CuCoBa$_4$O$_6$ in C2/m, monoclinic
functional: sX-LDA
remark: doubtful
highest spin magnetic moment among all atomic sites: 2.779 Bohr magnetons

InCdRbI$_6$ in P312, trigonal
functional: DFT (PBEsol)
volume per atom: 45 Å³/atom